Computed values

## AlN, Al-site Pd (PdAl), charge +2, spin 1/2, about Cs symmetry, nucleus: N with 3 Al at 1.94 to 1.96 Å and 1 Pd at 1.96 Å, 1.96 Å from the atom with the most spin
DD-PBE0 on HSE06 geometries results
¹⁴N Fermi contact hyperfine constant: 1.18 MHz
¹⁴N anisotropic hyperfine constant b (A∥ = a + 2b): 3.37 MHz
¹⁴N quadrupole coupling constant e²qQ/h: 6.11 MHz
net spin within the atom's Voronoi cell: 0.043 electrons